Simulation summary

Q: What does r2SCAN+rVV10 give for the Mössbauer signal from 119Sn nuclei in SnBr₄ in P2₁/c?
A: The δ_IS (Sn, rel. to CaSnO₃ or SnO₂) is 1.23 mm/s, the Mössbauer quadrupole splitting of tin is 0.06 mm/s, the V_zz(Sn) is -0.61 ×10²¹ V/m² and the asymmetry parameter of the electric field gradient at Sn is 0.85.

Task: estimate the r2SCAN result for MoRuRhPt in Pmmm.
Answer: shear modulus G 168 GPa, E 425 GPa, Poisson's ratio 0.27, mass density 14.3 g cm⁻³, bulk modulus of elasticity 305 GPa and universal anisotropic index 0.29